| crystal | system | functional | remark | log10 of an upper bound on the high-pressure rate constant in s⁻¹ at 200 °C | log10 of an upper bound on the high-pressure rate constant in s⁻¹ at 300 °C | log10 of an upper bound on the high-pressure rate constant in s⁻¹ at 400 °C |
|---|---|---|---|---|---|---|
| gas-phase reaction Te(nPr)Cl → TeCl + nPr | - | a collision-limit estimate on CCSD(T)//PBE0-D3(BJ) | not checked against measurements; spin-orbit coupling is treated only roughly | -5.8 | -1.6 | 1.4 |
| the gas-phase reaction Nb(OiPr)5 → Nb(OiPr)4 + OiPr | - | a collision-limit estimate on ωB97M(2)//PBE0-D3(BJ) | not checked against measurements | -23.3 | -15.5 | -10.1 |
| gas-phase reaction ZnMe(OMe) → ZnMe + OMe | - | a collision-limit estimate on CCSD(T)//PBE0-D3(BJ) | not checked against measurements | -24.3 | -16.9 | -11.8 |
| gas-phase reaction Ru(C4H6)(CO)3 → Ru(C4H6)(CO)2 + CO | C4H6: butadiene | a collision-limit estimate on r2SCAN-D4//PBE0-D3(BJ) | not checked against measurements | -1.7 | 1.8 | 4.2 |